Crystal, Symmetry, Case, Method, Result
W, "Im-3m, no. 229", "Zr_W at the 1/2⟨111⟩ edge dislocation, b = 1/2⟨111⟩, line direction ⟨112⟩, slip plane (110), defect spacing of 7.7 Å along the line", DFT (PBEsol), Zr nearest-neighbour distance in bulk 2.77 Å; Löwdin charge of Zr in the bulk -0.08 e
Hf, "P63/mmc, no. 194", zirconium on a hafnium site at an I2-type (0001) stacking fault, DFT (r2SCAN), "shortest interatomic distance from Zr at the site adjacent to the fault plane (closest site) 3.157 Å; shortest bond length of Zr in the bulk-like region away from the fault 3.136 Å; defect relaxation volume away from the fault, in the bulk-like region 1.1 Å³"